DFT results

methylated amorphous SiO2 with 2.8 Si-CH3/nm² and 1.4 OH/nm² (model of SiOCH), tricarbonyl(trimethylenemethane)ruthenium adsorbed on a full inhibitor layer of HCOOH (bound by HCOOH + OH* → CHO2* + H2O; 1.4 per nm²), less one molecule per cell,, supercell area of 1.45 nm²
functional: HSE06-D3(BJ)//r2SCAN+rVV10
remark: not checked against measurements; one patch of a glass that a learned potential made; the slab may have a lower form
molecular adsorption energy (negative if bound): -0.59 eV

reaction PI(g) → P(g) + I(g)
functional: ωB97M-V//ωB97X-D3(BJ)
remark: not checked against measurements
bond dissociation energy at 0 K: 2.13 eV

adatom of vanadium on the D022-ordered Al3V(101) surface terminated by aluminum, most stable bulk-truncated termination
functional: GGA-PBEsol
remark: not checked against measurements; its lowest form is V on Al's site plus Al adatom; uses lower magnetic states in which it wasn't relaxed; this ideal face wouldn't be stable in equilibrium
effective formation energy (against the bulk, stoichiometric crystal at 300 °C): 0.29 eV

stepped 4H-SiC(0001) surface with bilayer steps, H-terminated except at the reaction site, reaction SiF4(g) → SiF3* + F* (dissociative adsorption) at two neighbouring atoms of a step's edge (bare C and bare C), surface supercell of 2.62 nm²
functional: transition-state theory on r2SCAN+rVV10
remark: this method missed its lab check on barriers; a barrierless path may exist; a spin crossing wasn't calculated
log10 of the rate of crossing the barrier in s⁻¹ (from the gas at 1 Torr, per free site, 1100 °C): -1.9
log10 of the rate of crossing the barrier in s⁻¹ (from the gas at 1 Torr, per free site, 1350 °C): -1.1
log10 of the rate of crossing the barrier in s⁻¹ (from the gas at 1 Torr, per free site, 1600 °C): -0.5

dissociation of H3P2O7⁻ into H⁺ and H2P2O7²⁻ in water, ligand, in any protonation state: pyrophosphate
functional: PBE0-D3(BJ)/SMD//B3LYP-D4 with no outer waters and a literature proton hydration energy
remark: the same calculation in ωB97M-V/SMD missed its lab check; the method's mean absolute error on like measurements is 3.8 log units
pKa at 25 °C: 3.3

amorphous InGaZnO4 cooled from the melt at 3 K/ps, Ga atom (bonded to 4 O; 3.57 Å from the defect) at an O vacancy holding one H (charge -1; as H on metal; the missing O was bonded to 2 In and 1 Zn; nearest metals Zn at 1.4 Å, Ga at 1.5 Å, In at 2.4 Å, Zn at 2.9 Å and Zn at 3.5 Å)
functional: HSE06 on r2SCAN geometries
remark: such values missed their lab check; a learned potential made the glass; metals trap two of the electrons, and in HSE06 such forms are almost never as stable as charge +1
quadrupole coupling C_Q of ⁷¹Ga: -29.9 MHz

bare Mo(110) surface, C atom (bonded to 3 H and Pt, and to Mo of the surface) of intact adsorbed Pt(MeCp)Me3, coverage 0.89 × 10¹⁴ cm⁻²
functional: r2SCAN on r2SCAN+rVV10 geometries
remark: partly dissociated, with a bond stretched by over 18%
Bader charge of C (ground state): -0.26 e
Bader charge of C (with the core hole, counting its charge): -1.12 e
adsorbate's gain of Bader electrons with the core hole (which overstates the charge transfer): 0.65

polar orthorhombic (Pca21) HfO2 with Lu on 12.5% of the cation sites and Ta on 12.5% of the cation sites, stress-free, one quasi-random Hf24Lu4Ta4O64 cell
functional: r²SCAN
remark: not checked against measurements
mean optical permittivity: 4.77